Task: estimate the HSE06-D3(BJ)//r²SCAN+rVV10 result for the reaction O-SiHMe2* + H → O-SiHMe(CH2)* + H2 (hydrogen abstraction by a radical; following O-H* + SiH2Me2 → O-SiHMe2* + H2; the grafted Si is bonded to one O of the surface) on (101)-oriented alpha-cristobalite SiO$_{2}$ with a silanol number of 4.9 OH/nm2 (all single silanols) (computational cell spanning 1.63 nm^2).
Answer: calculated thin-slab band gap including surface states before the reaction 7.05 eV, vacuum-aligned highest occupied eigenvalue of the initial slab -8.27 eV, position of the initial slab's lowest empty electronic state relative to E$_{vac}$ -1.22 eV, calculated gap between the highest occupied and lowest unoccupied levels of the thin slab at the transition state (surface states included) 3.27 eV, calculated post-reaction bandgap of the thin slab with surface states included and any volatile product desorbed 3.89 eV and highest occupied level of the slab relative to the vacuum level after the reaction and removal of any gaseous product -6.86 eV

Q: What does HSE06-D3(BJ)//r²SCAN+rVV10 give for the etch step (*Si)SiHCl2 → *SiCl + SiHCl(g) (SiHCl leaving) on hydrogen-terminated silicon (111) with one Si-H bond per top-layer atom (lateral cell size: 1.15 nm²) (remark: its k-points omit Γ, so the gap may be too wide)?
A: The calculated band gap of the thin slab before the reaction step, including surface states is 1.85 eV, the pre-reaction highest occupied energy level of the slab with respect to vacuum is -5.60 eV, the lowest unoccupied orbital energy of the initial slab on the absolute vacuum scale is -3.74 eV, the calculated HOMO–LUMO gap of the thin slab after the step (including surface states, any gaseous product removed) is 1.85 eV, the highest occupied energy level of the slab relative to vacuum after the reaction step and removal of any gaseous product is -5.50 eV and the slab LUMO energy vs. vacuum after reaction, with any gas-phase product removed is -3.65 eV.